DFT results

- tetragonal Li<sub>2</sub>BaTe<sub>2</sub> (I4/mmm): DFT-PBEsol average volume per atom 27.5 Å^3/atom
- KLiZnTe2 (P3m1): DFT-r2SCAN hole effective mass (harmonic mean over directions) 0.480 m₀